As measured, B4V3 (Immm) has a density of 5.5 g/cm³ (given as specific gravity). r2SCAN predicts that B4V3 (Immm) has a density of 5.49 g/cc, a signed distance to the hull of all other phases (positive above) of 6 meV atom⁻¹ and a density of states at the Fermi energy of 0.38 per eV per atom.
r2SCAN gives Ca2HoBiMn4O12 (Pm) (remark: 4f moments left out) a net magnetization of 0.7 μB per atom.
r2SCAN+U gives Ba2Cu2O10PtSrY2 (C2/m) an E_f of -2.5 eV/atom.
r2SCAN+rVV10 gives In4SbS8 (Cm) a modulus of rigidity of 15 GPa and a tensile modulus of 39 GPa.
HSE06 predicts that Cu2Se3Si (Cc) has an average volume per atom of 21 Å^3/atom.
HSEsol predicts that In2S4Te (I4/m) has an average volume per atom of 26 Å^3/atom.
r2SCAN+U predicts that CuFeO3 (R-3) has a largest local moment of 3.82 μB, a saturation magnetisation μ_0M_s of 0.72 T and an energy gain of the FM state over the most stable alternative spin configuration of -259 meV per magnetic atom.
PBE0 predicts that AuF4Na (I4/mcm) has a total (electronic + ionic) dielectric constant of 5.
r2SCAN+rVV10 predicts that In2Sn2Sr (P-3m1) has a second-largest principal plasma energy ħω_p as a fraction of the largest of 1, a solar absorptance αs (flat surface) of 48 %, a light transmittance τv of a layer of thickness 10 nm under daylight illumination of 13 %, a plasmonic figure of merit −ε′/ε″ at 633 nm of 0.00, a spectral reflectance at 633 nm of 52 % and a polarization-dependent reflectance difference (633 nm) of 1 points.
r2SCAN+U gives Mg2Ni3O5 (Immm) (remark: without scattering by spins) a κph,a (300 K, r2SCAN+U BTE) of 32.10 W/m-K, a b-axis lattice thermal conductivity κl at T = 300 K from Boltzmann transport theory at the r²SCAN+U level of 23.24 W/m-K, a lattice thermal conductivity along the c axis at 300 K (BTE, r2SCAN+U) of 28.35 W/m-K, a lattice thermal conductivity along the most conductive direction at 300 K (BTE, r2SCAN+U) of 32.10 W/m-K and an average lattice thermal conductivity of the isotopically pure crystal at 300 K (BTE, r2SCAN+U) of 28.69 W/m-K.
r2SCAN+rVV10 gives the (11-2) surface of Ba6SnO2 (C2/m) a surface energy per unit area of 0.4 J m-2.
Boltzmann equation in PET-OMat, on a structure that the potential relaxed and DFT didn't gives Ag2CoCuO4 (P2/m) (temperature: 300) an average phonon linewidth as a percentage of frequency at 300 K from a BTE calculation with a machine learning potential (MLP) of 0.96 %, a relative coherence contribution to the lattice thermal conductivity at 300 K (BTE, machine-learned potential) of 0.93 %, a fraction of the scattering of heat-carrying phonons arising from four-phonon (4ph) processes at 300 K in a Boltzmann transport calculation with a machine learning interatomic potential (MLIP) of 11.9 % and a κ-weighted median phonon MFP (MLIP, BTE, 300 K) of 39.2 nm.